First-principles data

ZrGeO4 in I-4m2, (110) plane strained biaxially by -1.5% | rigid-ion Morse (force field) (remark: doubtful: it relaxed to a cell whose proportions differ from the given one's by over 8%) | energy relative to the unstrained structure 4.940 meV atom⁻¹ | average in-plane stress (tensile positive) -4.317 GPa
Sn2GeSi in Pmm2, (001) plane strained biaxially by +1.5% | GFN1-xTB (tight binding) | energy relative to the unstrained structure 2.817 meV atom⁻¹ | average in-plane stress (tensile positive) 1.091 GPa
BN in Fmm2, (010) plane strained biaxially by +1.2% | r2SCAN+rVV10 | energy relative to the unstrained structure 8.548 meV atom⁻¹ | average in-plane stress (tensile positive) 12.77 GPa
ZnTe in P63mc, -1% uniaxial strain along [0001] | Stillinger-Weber (force field) | energy relative to the unstrained structure 0.521 meV atom⁻¹ | uniaxial stress (tension positive) -0.582 GPa